Computed values

[one-shot HSE06 on r2SCAN+rVV10 orbitals and geometries] free-standing (001) slab of tetragonal (P42/nmc) ZrO2 with 8 cation layers, reference cell for hkl: 3.6 × 3.6 × 5.2 Å, adsorbate loading per face: 2 H2O per 26 Å² (remark: not checked against measurements; it may have no barrier to the lower form; only metastable): energy with respect to the bulk monoclinic (P21/c) phase and isolated H2O at 0 K = 154.3 meV per cation
[HSE06 on r2SCAN+rVV10 geometries] m-Hf0.5Zr0.5O2 (111) slab in vacuum (P21/c, 3 cation layers), alternating Hf/Zr layers, coverage of 4 H2O per 49 Å² surface cell on each side (remark: not checked against measurements): energy with respect to the bulk monoclinic (P21/c) phase and isolated H2O at 0 K = -41.4 meV per cation
[r2SCAN+rVV10] m-HfO2 (001) slab in vacuum (P21/c, 6 cation layers), after adsorption of 2 H2O per 26 Å² on each of the two surfaces (remark: not checked against measurements): energy with respect to the bulk monoclinic (P21/c) phase and isolated H2O at 0 K = -9.8 meV per cation